1. gaseous VMe3, name: trimethylvanadium: ωB97M-V//ωB97X-D3(BJ) V 3d weight in the hole orbital created by vertical ionization 93 %, rms radius of the orbital vacated by ionization without geometry relaxation 1.0 Å
2. gaseous V(NMe2)3, name: tris(dimethylamido)vanadium: ωB97M-V//ωB97X-D3(BJ) V 3d weight in the hole orbital created by vertical ionization 81 %, V 4s weight in the hole orbital created by vertical ionization 12 %, rms radius of the orbital vacated by ionization without geometry relaxation 1.2 Å